InMg2NbO6 (space group R3) was studied in r²SCAN, where its elastic constant (C15) equals -5.6 GPa.
Within r2SCAN+rVV10 and r2SCAN, AgGaSe4Sn (space group I-4) is found to have an elastic constant (C11) of 47.6 GPa, an elastic constant (C12) of 21.5 GPa, an elastic constant (C13) of 30.9 GPa, an elastic constant (C33) of 50.5 GPa, an elastic constant (C44) of 25.2 GPa and an elastic constant (C66) of 21.8 GPa.